Simulation summary

1. rhombohedral AgSiBO₄ in R-3m, pair: B Si: a learned potential energy cost of the most favorable two-atom site exchange (ML potential) 1.00 eV, ML-potential energy of the most stable other small-cell ordering relative to this one 14 meV/atom
2. NbNiIr in Imm2, pair: Ir Ni: a learned potential energy cost of the most favorable two-atom site exchange (ML potential) 0.35 eV, ML-potential energy of the most stable other small-cell ordering relative to this one 12 meV/atom
3. orthorhombic lithium zinc oxide (Li₂ZnO₂) in Fdd2, pair: Li Zn: a learned potential energy cost of the most favorable two-atom site exchange (ML potential) 0.37 eV, ML-potential energy of the most stable other small-cell ordering relative to this one 4 meV/atom